formula & space group & system & functional & remark & result \\
\hline
Nb2AsP & Imm2 & +1% biaxial strain in the (001) plane & PBE & - & longest distance from Nb to its first shell of neighbours 2.637 Å; strain normal to the (001) plane -0.930 % \\
InSe & - & sheet & PBEsol & without LO-TO splitting & highest zone-center phonon frequency 228 cm⁻¹ \\